Calculated properties

## CuPt-ordered Ga2PAs
PET-OMat-S (machine-learned potential) results
formation energy from the elements: -0.37 eV/atom

## Ti2NbCo2Al3 (Pmm2, No. 25), -1.2% uniaxial strain parallel to [100]
PBE results
magnetic moment: 0.15 Bohr magnetons per atom

## IrNi3Ge2Si2 (Pm, No. 6), biaxially strained by +1% in the (001) plane
PBE results
first-shell Si bond distance (max.): 2.800 Å
strain along the (001) plane normal: -1.045 %

## Sc4Mn3Fe5 (P63/mmc, No. 194)
PBE results
mean atomic volume: 14.0 Å^3/atom